DFT results

1. Ge(100)-(2×1) surface with one SH and one H per dimer (all SH on the same side of the dimer row), etch step (*Ge)2(*GeH)Ge(SH) + HCl(g) → (*Ge)2(*GeH)GeCl + H2S(g) (HCl replacing SH), Ge centre, initial d(Ge–S) = 2.27 Å, d(Ge–Ge) = 2.45, 2.46, 2.51 Å, breaking the bond initially 2.27 Å long, 1.28 nm² cell: r2SCAN+rVV10 Ge-Cl distance at the transition state (a bond that the reaction forms) 2.63 Å, S-H distance at the transition state (a bond that the reaction forms) 1.35 Å, Cl-H distance at the transition state (a bond that the reaction breaks) 2.53 Å, Ge-S distance at the transition state (a bond that the reaction breaks) 2.53 Å
2. Cl/Si0.5Ge0.5(100)-(2×1) at a coverage of one Cl on each dimer atom, etch step (*Ge)GeCl3 + *Si-Cl → *Ge-*Si + GeCl4(g), where the two that stay were already bonded before the step (GeCl4 leaving, with a neighbour's Cl; once the site has reacted with 2 HCl), at the Ge initially coordinated to three Cl (2.15, 2.15, 2.16 Å) and one Ge (2.49 Å), cleavage of its 2.49 Å bond, 1.22 nm² surface cell: r2SCAN+rVV10 (remark: includes the strain of a crowded layer; one random arrangement of the alloy) Ge-Cl distance at the transition state (a bond that the reaction forms) 2.45 Å, Si-Cl distance at the transition state (a bond that the reaction breaks) 2.21 Å, Ge-Ge distance at the transition state (a bond that the reaction breaks) 4.20 Å